DFT results

Q: What does r2SCAN+rVV10 give for ZrO2 in the polar orthorhombic Pca2_1 structure with La replacing 3.12% and Y replacing 3.12% of the cations, charge-balanced by vacancies on 1.56% of the O sites (0 GPa, one Zr30LaYO63 quasirandom supercell, spatially uniform +P to −P switching, cross-plane oxygen motion through Pbcm) (remark: this method missed its lab check; real films switch at far lower fields)?
A: The intrinsic E_c from the steepest slope of the path (forward) is 14.0 MV/cm and the intrinsic coercive field for backward switching, from the steepest slope of the energy path is 14.4 MV/cm.

Q: What does DFT-LDA give for polar o-ZrO2 with 6.25% of the cations replaced by Ge (uniform cation-plane-crossing switching path through Pbcm (oxygen crosses), (111) film, ε_biax = 0%, one quasirandom Zr30Ge2O64 cell) (remark: the same calculation in r2SCAN+rVV10 missed its lab check; real films switch at far lower fields)?
A: The intrinsic E_c from the steepest slope of the path (forward) is 16.4 MV/cm and the intrinsic coercive field for backward switching, from the steepest slope of the energy path is 17.7 MV/cm.